First-principles data

formula	symmetry	system	theory	remark	result
Sc₃Ga	Pm3̄m	-	rMS-RPBEl	-	formation energy from the elements -0.30 eV per atom
Ti5Cr	Cmmm	-	SevenNet-0 (machine-learned potential)	-	V/N 16.2 Å3/atom
Hf2ZrCo	Cmc21	-	PET-MAD-S 1.6 (machine-learned potential)	-	V/N 19.4 Å3/atom
FeCo2Sn	P4/mmm	-	DFT-LDA	doubtful: it relaxed to a cell whose proportions differ from the given one's by over 8%	μ_orb of the most magnetic element 0.111 μ_B
Ga₂SbNAs₂	P3m1	on the lattice of Ga2AlNAs2	HSE	-	calculated energy gap 0.00 eV
Rb₂SnPo₂	Ibam	-	N12	-	electron effective mass 0.78 m_0
Ti₅WMn₄	P4/mmm	at 4 GPa	sX-LDA	-	mean density of states in a window of roughly ±0.2 eV centred on EF 0.697 states/eV per atom
LuSc₃Ru₆Ni₂	R3m	-	r²SCAN	-	mean density of states in a window of roughly ±0.4 eV centred on EF 0.782 states/eV per atom
Si₂CN₄	Aea2	-3% biaxial strain in the (010) plane	GFN1-xTB (tight binding)	-	V/N 13.7 Å3/atom
Sr₂Zn₄GeSi₃	P4̄m2	+2% biaxial strain in the (001) plane, other dimensions held	GGA-PBEsol	-	mean density of states in a window of roughly ±0.2 eV centred on EF 0.221 states/eV per atom; strain energy per atom 7.368 meV per atom; average in-plane normal stress (+ tensile, − compressive) 2.979 GPa
In₄GeP₂Te	I4̄2m	-	GGA-PBEsol	-	c44 30.80 GPa; Voigt-Reuss-Hill Poisson ratio ν_VRH 0.300; longitudinal sound speed in the polycrystalline material 4.026 km s⁻¹; transverse sound velocity vt of the polycrystalline aggregate 2.150 km s⁻¹; Debye temperature ΘD from the average sound velocity 233.8 K
Cr₂As	Fm3̄m	-	DFT-LDA	not the ground state	net magnetic moment μ 1.23 μ_B/atom
NbCo₄Al₃	P4/mmm	-	DFT-LDA	-	formation energy from the elements -0.56 eV per atom
HfPd4Al3	R-3m	-	GGA-PBEsol	-	power reflection coefficient at 589 nm 57.21 %; index of refraction at 589 nm 2.450; extinction coefficient at 589 nm 3.317; extinction coefficient at 193 nm 1.989
IrGa	R3̄m	-	r²SCAN	-	mean density of states in a window of roughly ±0.2 eV centred on EF 0.581 states/eV per atom; ⟨vF⟩ 6.552 10⁵ m/s; ΔE relative to Pnma 55.76 meV per atom
Cd2LaNi	Cmcm	+1.5% uniaxial strain along [010], other dimensions held	r²SCAN	-	mean density of states in a window of roughly ±0.2 eV centred on EF 0.463 states/eV per atom; strain energy per atom 1.482 meV per atom; σ_uniaxial (tensile > 0) 1.778 GPa